DFT results

compound & theory & nearest-neighbour Si_ads–Ti_surf distance [Å] & shortest Si-Si bond length at the adsorbate/surface interface [Å] & maximum Cl–Si bond distance in the adsorbate [Å] & d_Si–C of the adsorbed species [Å] & max. C-C bond length (adsorbate) [Å] \\
\hline
cyclo[CH(SiCl2)CHCHCHCH] ring adsorbed on the Si-terminated TiSi2(111) surface (C54 structure) & rev-vdW-DF2 & 2.65 & 2.87 & 2.16 & 1.95 & 1.48 \\